Simulation summary

the reaction RhCl(PF3)2* → RhCl(PF3)* + PF3* on Rh(111) precovered with 15.9 Zn per nm², 1.57 nm² cell by RPBE//rev-vdW-DF2 (remark: it may split as it lands; no saddle was found on the path) → forward barrier on the proposed reaction coordinate, measured from the adsorbed reactant 0.99 eV
reaction MoO2(acac)2* → MoO2(acac)* + acac* on Mo(321), acac: acetylacetonate by rev-vdW-DF2 (remark: this method missed its lab check; the barrier may be far too high, as the path may not begin at the reactant's lowest pose; no saddle, as the path falls straight to the products) → forward barrier on the proposed reaction coordinate, measured from the adsorbed reactant 0.45 eV, maximum energy along the proposed reaction path, relative to the gas-phase reactant -6.72 eV
reaction Al(CH3)2Cl* → Al(CH3)Cl* + CH3* on Al-terminated γ-TiAl(110) precovered with 3.7 CH3CH(CH3)O per nm², surface cell area 1.37 nm² by optB88-vdW//rev-vdW-DF2 (remark: the same calculation in rev-vdW-DF2 missed its lab check on clean surfaces' barriers; an adsorbed state may be short-lived; the layer rearranges into a higher form than its reference, and a lower one may exist; the search may have missed a lower arrangement of the layer; no saddle, as the path falls straight to the products) → forward barrier on the proposed reaction coordinate, measured from the adsorbed reactant 0.29 eV
Si2H6* → SiH3SiH2* + H* on I-precovered, Si-terminated NbSi2(10-12) (5.2 I/nm²), surface cell area 1.53 nm² by RPBE//rev-vdW-DF2 (remark: the surface itself rearranges; an adsorbed state may be short-lived; the layer rearranges into a higher form than its reference, and a lower one may exist; no saddle, as the path falls straight to the products; the reactant is unbound in this method, so this means little) → forward barrier on the proposed reaction coordinate, measured from the adsorbed reactant 0.05 eV
reaction Al(C2H5)2(EtCp)* → Al(C2H5)2* + (EtCp)* on Al-terminated RuAl(100) by rev-vdW-DF2 (remark: this method missed its lab check; an adsorbate's ring lies on the surface, and has nearly left its metal; no saddle, and the path may rise further) → forward barrier on the proposed reaction coordinate, measured from the adsorbed reactant 0.09 eV
reaction Al(CH3)ClI* → Al(CH3)Cl* + I* on Al-terminated D023-ZrAl3(110) by rev-vdW-DF2 (remark: this method missed its lab check; no saddle, as the path falls straight to the products; the top lies below the separated reactants or products) → forward barrier on the proposed reaction coordinate, measured from the adsorbed reactant -0.09 eV, maximum energy along the proposed reaction path, relative to the gas-phase reactant -2.10 eV
reaction Co(tmeda)Cl2* → Co(tmeda)Cl* + Cl* on Si-terminated CoSi2(111) precovered with 8.1 H per nm², 1.49 nm² cell, tmeda: tetramethylethylenediamine by rev-vdW-DF2 (remark: this method missed its lab check on clean surfaces' barriers; an adsorbed state may be short-lived; it may split as it lands; the layer has a lower arrangement that the search missed; the barrier may be far too high, as the path may not begin at the reactant's lowest pose; the barrier may be far too high, as the top wasn't joined to the reactant; no saddle, as the path falls straight to the products) → forward barrier on the proposed reaction coordinate, measured from the adsorbed reactant 0.27 eV